{"compound": "SiO2(101) (α-cristobalite, 4.9 single silanols/nm²)", "system": "band of the symmetric Si-O stretch of O bonded to C and Si (mixed with the skeletal bend at Si bonded to C and three O; one mode per cell) at the reacting site after the step O-H* + SiPh(OMe)3 → O-SiPh(OMe)2* + MeOH, lateral cell size 1.6 nm²", "method": "DFT-PBEsol", "remark": "another conformer than in r2SCAN+rVV10; the product may have lower forms", "average length of the stretching bonds [Å]": 1.656}
{"compound": "bare Ru(0001)", "system": "band of the antisymmetric C-H stretch of CH3 bonded to N (2 modes per cell) at the reacting site before the step NMe2* → MeN=CH2* + H* (earlier: NMe2 is adsorbed alone), 1.0 nm² cell", "method": "r²SCAN+rVV10", "average length of the stretching bonds [Å]": 1.098, "Cartesian harmonic force constant k coupling the two atoms along their bond [eV/Å²]": 28.5}
{"compound": "β-Si3N4(0001) with surface densities of 6.0 nm⁻² for NH2 and 6.0 nm⁻² for NH", "system": "band of the Mo-N stretch of N bonded to Mo and Si (mixed with the Si-N stretch of N bonded to Mo and Si; twist of NH2 bonded to two Si; one mode per cell) at the reacting site after the step N-MoF5* + NH3 → N-MoF4(NH2)* + HF (earlier: MoF6 binds at N-H and loses F as HF; one surface proton had also moved), lateral cell size 1.5 nm²", "method": "DFT-PBEsol", "remark": "the product may have lower forms", "average length of the stretching bonds [Å]": 1.778}
{"compound": "pristine Mo(110)", "system": "band of the C-C stretch of C bonded to two C and two Mo (mixed with the bend of CH bonded to two C and two Mo; C-C stretch of CH bonded to two C and Mo; one mode per cell) at the reacting site after the step C5H5* → C5H4* + H* (earlier: Cp is adsorbed alone), lateral cell size 1.1 nm²", "method": "r²SCAN+rVV10", "remark": "the product may have lower forms", "average length of the stretching bonds [Å]": 1.449, "Cartesian harmonic force constant k coupling the two atoms along their bond [eV/Å²]": 22.7, "assigned motion's contribution to the vibrational band [%]": 34}
{"compound": "2×2 adatom structure of clean Si(111)", "system": "band of the Si-Ge stretch of GeH3 bonded to Si (mixed with the motion of the slab's own bonds; 2 modes per cell) at the reacting site after the step Ge2H6(g) → GeH3* + GeH3* (at an adatom and the nearest rest atom (bare Si and bare Si)), lateral cell size 1.5 nm²", "method": "DFT-PBEsol", "remark": "the product may have lower forms", "average length of the stretching bonds [Å]": 2.384}
{"compound": "pristine Al(111)", "system": "band of the C-H stretch of CH bonded to Al and two C (mixed with the C-H stretch of CH bonded to two C; one mode per cell) at the reacting site after the step RuCp2 → Ru(C5H5)* + C5H5*, lateral cell size 1.1 nm²", "method": "r²SCAN+rVV10", "remark": "the product may have lower forms", "average length of the stretching bonds [Å]": 1.085, "Cartesian harmonic force constant k coupling the two atoms along their bond [eV/Å²]": 32.3}
{"compound": "hydroxylated monoclinic HfO2(-111), with 2.3 terminal OH and 2.3 bridging OH per nm²", "system": "band of the antisymmetric C-H stretch of CH2 bonded to C and Si (mixed with the antisymmetric C-H stretch of CH2 bonded to two C; one mode per cell) at the reacting site after the step O-H* + Si(nPr)Cl3 → O-Si(nPr)Cl2* + HCl, 1.3 nm² cell", "method": "r²SCAN+rVV10", "remark": "the product may have lower forms", "average length of the stretching bonds [Å]": 1.097, "Cartesian harmonic force constant k coupling the two atoms along their bond [eV/Å²]": 29.1, "assigned motion's contribution to the vibrational band [%]": 61}
{"compound": "hydroxylated h-La2O3(0001) slab carrying 10.0 OH groups per nm²", "system": "band of the Hf-O stretch of O bonded to Hf and three La (mixed with the La-O stretch of O bonded to Hf and three La; one mode per cell) at the reacting site before the step O-HfCl3* + H2O → O-HfCl2(OH)* + HCl (earlier: HfCl4 binds at O-H and loses Cl as HCl), lateral cell size 1.2 nm²", "method": "DFT-PBEsol", "remark": "one of several forms of this termination", "average length of the stretching bonds [Å]": 1.958}